With PBE0-D3(BJ)/SMD//B3LYP-D4, we obtain for the aqueous cleavage of the Si-N bond of Si(NH2)2-NH in the ring Si(NH2)2NH(SiH2NH)2 (a cluster model of silicon nitride) by water (associative pathway in pure water, 3 extra explicit H2O) (remark: this method missed its lab check; in ωB97M-V/SMD it lies below a neighboring minimum, so is no barrier from that side) a free energy of the third transition state (Si-N bond breaking with hydrogen transfer) with respect to the isolated reactants at 25 °C of 22.7 kJ mol⁻¹. With RPBE, we obtain for orthorhombic nickel monosilicide (space group Pnma) (MnP-type phase, lattice parameters b < a < c, shear deformation in the (001)[010] system with relaxation of the other stresses) (remark: not checked against measurements; not well converged with the k-mesh, so an early peak may not be real) an engineering shear strain γ at the ideal shear strength of 9.6 %. With a collision-limit estimate on ωB97M(2)//PBE0-D3(BJ) with Lindemann falloff, we obtain for the gas-phase reaction AlH2(CH3O) → AlH(CH3O) + H (remark: not checked against measurements) an upper bound on the rate constant as log10(k/s⁻¹), 300 °C, 100 Pa N₂ of -15.7. Calculations on adsorbed CH₂C on Sc–Si-terminated ScSi(010) (lattice constants ordered c < a < b) with optB88-vdW//rev-vdW-DF2 (remark: the same calculation in rev-vdW-DF2 missed its lab check) yield an E_f (vs. CH₄(g), H₂(g)) of 2.36 eV. Calculations on Sn on In's site with added H near the interface of amorphous HfO2 on amorphous In2O3 (0.3 Å into the amorphous In2O3 from interface 1) with r²SCAN (remark: one site in one model; its depth differs with its charge; not checked against measurements) yield an E_bind (> 0 if bound) relative to interstitial H 4.9 Å into amorphous In₂O₃, EF at VBM (a-In₂O₃) of -0.55 eV, a binding energy (positive if bound) relative to interstitial H 4.9 Å into the amorphous In₂O₃, Fermi level at mid-gap of amorphous In₂O₃ of -0.55 eV and an EB, positive when bound, relative to interstitial H 4.9 Å deep in amorphous In₂O₃, EF = E_CBM of amorphous In₂O₃ of -0.55 eV. Calculations on RhAl(110), Al/Rh-terminated: CH* → C* + H* with harmonic transition-state theory on r2SCAN+rVV10//rev-vdW-DF2 (remark: the same calculation in rev-vdW-DF2 missed its lab check on barriers) yield a decadic logarithm of the forward rate coefficient in s⁻¹ at 200 °C of -1.4, a decadic logarithm of the forward rate coefficient in s⁻¹ at 300 °C of 1.1, a decadic logarithm of the forward rate coefficient in s⁻¹ at 400 °C of 3.0 and a log10 of the reverse reaction rate per site in s⁻¹ at unit coverages and 300 °C of 5.3. With optB88-vdW//rev-vdW-DF2, we obtain for the reaction CH2CH2CH2C* → CHCH2CH2C* + H* on Ru(0001) (remark: the same calculation in rev-vdW-DF2 missed its lab check) an activation barrier relative to the adsorbed reactant of 0.46 eV. Calculations on the reaction Ru(PhEt)(Et-chd·H)* + H2 → RuH(PhEt)(Et-chd·H)* + H* (with that H on an atom that held the fragment) on methylated amorphous SiO2 (a model of SiOCH), with 2.8 Si-CH3 and 1.4 OH per nm², carrying the product of O-H* + Ru(PhEt)(Et-chd) → O-Ru(PhEt)(Et-chd·H)* (supercell area of 1.45 nm²) with r2SCAN+rVV10 (remark: one patch of a glass that a learned potential made; the slab may have a lower form) yield a partial charge of the reacting O atom at the transition state from Bader analysis of -1.57 e and a partial charge of the reacting Ru atom at the transition state from Bader analysis of 0.88 e. With r2SCAN-D4//ωB97X-D3(BJ), we obtain for the gas-phase ion-pair formation e⁻ + ZnEt(SH) → Zn(SH)⁻ + C2H5⁺ + e⁻ (remark: not checked against measurements) a thermochemical threshold Eth(0 K) of 9.28 eV. With r²SCAN, we obtain for an extra Ru atom in OSG (SiCOH) in which one quarter of the bridges are CH₂ (charge q = 0, average of all cells) (remark: not checked against measurements; the glass is a bond-switching model) an overall barrier to travel 10 Å from the most stable position of 1.81 eV. Calculations on the gas-phase dissociative ionization e⁻ + NEtMe2 → NMe2⁺ + C2H5 + 2 e⁻ (parent molecule: ethyldimethylamine) with ωB97M-V//ωB97X-D3(BJ) (remark: a ground state's spin is unsure; the ion is taken intact, though it has a lower isomer) yield a thermochemical threshold Eth(0 K) of 12.07 eV. Calculations on Ge on Si's site next to interstitial F in diamond cubic Si (space group Fd-3m) (charge +1, atom: F with 2 Si at 1.75 Å, part of the defect) with r2SCAN ΔSCF (remark: such values missed their lab check, which had only other elements; one k-point can split like atoms by about 0.3 eV) yield a F 1s core-level shift with respect to the fluorine interstitial in the +1 charge state of 0.01 eV, an initial-state term of ΔEB(F 1s) (reference: interstitial F, defect charge +1) of 0.01 eV and a final-state component of the F 1s CLS (vs. F_i with q = +1) of 0.00 eV.